Simulation summary

Formula; Symmetry; Theory; Normalized volume derivative of the magnetic moment, (V/M)(dM/dV); Bulk modulus [GPa]
tetragonal BaCrRuP2; No. 119; r2SCAN; 0.61; 80.5
monoclinic CaMnCoAs2; No. 8; r2SCAN; 0.55; 55.4
ZrVMo; Imma; r2SCAN; 9.46; 165
tetragonal SrFe2C2; No. 139; r2SCAN; 3.29; 102
hexagonal Zr6MnSe2; No. 189; r2SCAN; 2.46; 114
hexagonal V3InSb5; No. 191; r2SCAN+rVV10; 1.75; 38.7
cubic Co7Pt; No. 225; r2SCAN; 0.39; 209
orthorhombic Sc2NbGa3; No. 65; r2SCAN; 4.31; 101